crystal	system	functional	remark	result
NH<sub>2</sub>/NH-terminated β-Si<sub>3</sub>N<sub>4</sub>(0001) with 6.0 NH<sub>2</sub> nm⁻² and 6.0 NH nm⁻²	Zr atom (bonded to 4 Cl, and to N of the surface) of intact adsorbed ZrCl4, coverage 0.67 per nm²	PBEsol ΔSCF on r2SCAN+rVV10 geometries	not checked against measurements; less sure, as electrons probably drifted into a level that the hole pulls down; less sure for a transition metal in a compound	Zr 3d5/2 core-level shift with respect to Zr bound to 4 Cl atoms in gaseous ZrCl<sub>4</sub> -2.76 eV
amorphous HfO2 with 6.7 OH per nm²	(cyclopentadienyl)tris(dimethylamido)zirconium adsorbed, 1.19 nm² cell	transition-state theory on r2SCAN+rVV10	not checked against measurements; includes a rearrangement of the surface; one patch of a glass that a learned potential made	k<sub>B</sub> T² d ln k<sub>des</sub>/dT for molecular desorption at 250 °C 1.66 eV; log10 of the pre-exponential for desorption of the adsorbed molecule without reaction, in s⁻¹, at 250 °C 22.4; common logarithm of k<sub>des</sub> in s⁻¹ for the molecularly adsorbed species leaving intact at 150 °C 2.6; common logarithm of k<sub>des</sub> in s⁻¹ for the molecularly adsorbed species leaving intact at 250 °C 6.4; common logarithm of k<sub>des</sub> in s⁻¹ for the molecularly adsorbed species leaving intact at 350 °C 9.0; common logarithm of k<sub>des</sub> in s⁻¹ for the molecularly adsorbed species leaving intact at 450 °C 10.8
HI* → H* + I* on Si-terminated Mo<sub>3</sub>Si(110)	-	optB88-vdW//rev-vdW-DF2	not checked against measurements	Δ<sub>r</sub>E for separately adsorbed species -0.95 eV
charge-compensated La/Ti co-doped polar orthorhombic Hf<sub>0.5</sub>Zr<sub>0.5</sub>O<sub>2</sub> (Pca2_1) with La on 6.25% and Ti on 3.12% of cation sites and vacancies on 1.56% of O sites	stress-free, one quasi-random Zr15Hf14La2TiO63 cell, uniform polarization reversal with the polar and spacer layers swapping roles	PBEsol	not checked against measurements	ferroelectric switching barrier 34.9 meV per formula unit; end-point energy difference of the switching path (final minus initial) at fixed dopant arrangement 2.3 meV per formula unit; switched charge density along c divided by two (P<sub>s</sub>) 48.1 μC/cm2